Computed values

compound, space group, case, theory, result, lab value
CuPt-ordered GaP0.5As0.5 (11-20), -, 6.0 Å thick layer, HSE06@PBE, computed smallest direct gap 1.257 eV, "GaP0.5As0.5 (alloy, F-43m): smallest direct gap 2.04 eV (polycrystal, 1e+17 carriers per cm³, 300 K, electroreflectance)"
TiBaO3, No. 35, "point defect H_O (6-fold site), 1-in-18 doping, with +2.4% equibiaxial strain parallel to (110)", MACE-MPA-0 (machine-learned potential), substitution energy 3.96 eV, -